First-principles data

wurtzite indium nitride, Al dopant on an In site (Al_{In}), charge-neutral | DFT-r2SCAN | Al–N distance to the 4 nearest N neighbors: 1.94 Å | Al–N stretching force constant for the 4 nearest N neighbors: 6.5 eV/Å²